Q: What does GW (G0W0 from HSE06) give for AlZn2AgS4 (I-42m, No. 121)?
A: The calculated bandgap is 3.66 eV.

Task: estimate the AFQMC on cohesion (with the RPA's size correction) result for CaLiAsO4 (Cmcm, No. 63).
Answer: E_coh (AFQMC) 4.874 eV per atom and fraction of the cohesive energy due to electron correlation 40 %

Task: estimate the DFT-r2SCAN result for a Co3Mn4(02-21) slab (R-3, No. 148).
Answer: surface energy 2.49 J/m^2

Q: What does DFT-r2SCAN give for perovskite terbium chromite?
A: The formation energy from the elements is -3.23 eV per atom.

Q: What does DFT-r2SCAN give for AgSn2Te3 (Immm)?
A: The compression modulus is 50 GPa.

Task: estimate the DFT-r2SCAN result for orthorhombic dimanganese boride (Fddd, No. 70).
Answer: formation energy from the elements -0.28 eV per atom
As measured, Mn2B (tetragonal, I4/mcm) has a formation enthalpy of -91.6 kJ/mol (298 K).

Task: estimate the DFT-HSE06 result for NaLa2OsO6 (P21/c).
Answer: calculated bandgap 2.61 eV

Q: What does DFT-r2SCAN give for a spinel magnesium thioaluminate(100) slab (remark: may be polar)?
A: The surface energy is 0.86 J/m^2.